formula  symmetry  system  theory  change of the net moment by a vacancy [μB]
Al2WO6  Pbcn  neutral O vacancy  r2SCAN+U  0.00
Gd$_{2}$BiO$_{2}$  I4/mmm  neutral V$_\text{O}$ defect  r²SCAN  0.00
GdRh$_{3}$  R$\bar{3}$m  neutral V$_\text{Rh}$ defect  r²SCAN  -0.47
KBa$_{7}$Fe$_{3}$GeS$_{16}$  Pm  neutral V$_\text{S}$ defect  r2SCAN+rVV10  -0.61
PbHfO3  R3c  neutral O vacancy  r²SCAN  0.00
Li$_{2}$SrSiSe$_{4}$  I$\bar{4}$2m  neutral V$_\text{Se}$ defect  r²SCAN  0.00
Sr$_{4}$Sb$_{2}$Te  I$\bar{4}$2d  neutral V$_\text{Te}$ defect  r2SCAN+rVV10  0.00
monoclinic Li$_{2}$TiO$_{3}$  -  neutral V$_\text{O}$ defect  r²SCAN  0.00